DFT results

Compound  Method  W_sep [J m⁻²]  Smallest cross-interface atomic separation [Å]  Dipole-induced potential shift at the interface [eV]
ZnPtF6(01-12) [R-3]/InGaZnO4(11-20) [R3m]  r²SCAN+rVV10  0.55  1.90  1.36